DFT results

Formula  System  Functional  Remark  Result
amorphous Al2O3 with 7.2 OH per nm²  Cl atom (bonded to Ge; Cl-Ge 2.13 Å; one of 3 alike) of intact adsorbed GeCl4, coverage 0.90 per nm²  r2SCAN ΔSCF on r2SCAN+rVV10 geometries  not checked against measurements; one small patch, and a learned potential made the glass; the surface is metastable, as it has a lower form; a bond of the surface opens  Cl 2p3/2 core-level shift with respect to Ge-bound Cl in gaseous GeCl$_4$ -1.99 eV; Cl 2p3/2 XPS shift due to initial-state effects, relative to Ge-bound Cl in GeCl$_4$ vapor -1.18 eV; final-state contribution to the Cl 2p3/2 core-level shift relative to Cl bonded to Ge in gas-phase GeCl$_4$ -0.81 eV
non-crystalline SiO$_2$ carrying 4.1 OH per nm² of surface  F atom (bonded to B; one of 2 alike) of intact adsorbed BF3, θ = 0.69 nm⁻²  PBEsol ΔSCF on r2SCAN+rVV10 geometries  its lab check passed, but had no case like this; one small patch, and a learned potential made the glass; the surface is metastable, as it has a lower form; at best metastable, as a reacted form is lower  F 1s BE (vs. E$_{vac}$ of the adsorbate-free surface, one-point calibration to experiment) 692.21 eV
a-InGaZnO$_4$  O atom (neighbours Ga at 1.84 Å (which has 4 O), Ga at 2.09 Å (5 O), Zn at 2.25 Å (5 O), In at 2.25 Å (6 O)), quenched sample no. 1, free of defects, convolved with a 1 eV broadening function, energies calibrated on the observed peak of ZnO  LAK with a full core hole on r2SCAN geometries  such values missed their lab check; a learned potential made the glass  X-ray absorption onset E$_{onset}$ at the O K edge (0.25 Mb criterion) 532.09 eV; E$_{centroid}$ (O K-edge XAS, 528–548 eV) 538.28 eV; O K-edge XAS peak position (1st of 2 peaks) 533.5 eV; absorption peak position E$_{peak}$ at the O K edge (peak 2 of 2) 538.2 eV
HfO$_2$ (amorphous) contacted on both sides by Ti$_3$AlC(001)  O atom (bonded to 1 Al at 1.96 Å, 2 Hf at 2.12 to 2.16 Å and 1 Ti at 2.54 Å; 1.8 Å into the amorphous HfO2 from the electrode's outer plane) in a stack  PBEsol ΔSCF on r2SCAN geometries  atoms' shifts narrowly missed their lab check; one small model of the interface; the stack's own moments are left out; the shift's zero is unsure by a few tenths of an eV  oxygen 1s binding energy minus its average over the amorphous HfO$_2$ region 3 to 5.5 Å away from the metal -0.26 eV; O 1s ΔBE (initial state only, vs. the a-HfO$_2$ average taken 3–5.5 Å from the metal) 0.16 eV; total minus initial-state O 1s core-level shift (both relative to the mean line in amorphous HfO$_2$ at 3 to 5.5 Å from the metal) -0.42 eV